Calculated properties

At the r2SCAN level, Sc$_4$Zn$_3$Ga (space group R$\bar{3}$m) shows a total magnetic moment per atom of 0.00 μB per atom.
At the r2SCAN level, CrGePO (space group P4/nmm) shows a total magnetic moment per atom of 0.00 μB per atom.
According to r2SCAN, TlCuFeSe$_2$ (space group I$\bar{4}$m2) has a total magnetic moment per atom of 0.00 μB per atom.
At the r2SCAN+U level, CsAgFeF$_6$ (space group Pnma) shows a total magnetic moment per atom of 0.00 μB per atom.
According to r2SCAN, V$_2$RhPt$_9$ (space group P4/mmm) has a total magnetic moment per atom of 0.12 μB per atom.
According to r2SCAN, Sc$_4$IrIn$_3$ (space group P4/mmm) has a total magnetic moment per atom of 0.00 μB per atom.
At the r2SCAN level, TiMn$_2$GaC$_2$ (space group P6$_3$/mmc) shows a total magnetic moment per atom of 0.00 μB per atom.
According to r2SCAN, HfTiMnIn (space group P4mm) has a total magnetic moment per atom of 0.22 μB per atom.
According to r2SCAN, Cr$_2$RuIr$_5$ (space group Amm2) has a total magnetic moment per atom of 0.19 μB per atom.
At the r2SCAN+rVV10 level, Ti$_3$AsTe$_3$ (space group P6$_3$/m) shows a total magnetic moment per atom of 0.15 μB per atom.
According to r2SCAN, V$_3$Ir$_5$ (space group Cmmm) has a total magnetic moment per atom of 0.00 μB per atom.
At the r2SCAN level, CeCrS3 (space group Pnma) shows a total magnetic moment per atom of 0.10 μB per atom.
At the r2SCAN level, MoCr$_5$Ir$_6$ (space group Immm) shows a total magnetic moment per atom of 0.00 μB per atom.
According to r2SCAN, SrGaIrO$_5$ (space group C2/c) has a total magnetic moment per atom of 0.00 μB per atom.
At the r2SCAN+U level, CaMnSiO4 (space group Cmcm) shows a total magnetic moment per atom of 0.00 μB per atom.
According to r2SCAN, Ni2CoTe4 (space group Imma) has a total magnetic moment per atom of 0.00 μB per atom.